crystal & symmetry & system & functional & remark & Bader atomic charge at a single O site (distance to defect centre: 3.1 Å) [e] & average Bader charge of 2 Si atoms 3.1 Å from the defect center [e] & Bader atomic charge at a single Si site (distance to defect centre: 3.3 Å) [e] & Bader atomic charge at a single Si site (distance to defect centre: 3.5 Å) [e] & Bader atomic charge at a single O site (distance to defect centre: 3.7 Å) [e] & Bader atomic charge at a single Si site (distance to defect centre: 3.9 Å) [e] \\
\hline
α-quartz SiO2 & P3221 & interstitial C, charge +2 & r2SCAN meta-GGA & metastable, as the same atoms form a lower defect & -1.61 & 3.21 & 3.23 & 3.23 & -1.61 & 3.22 \\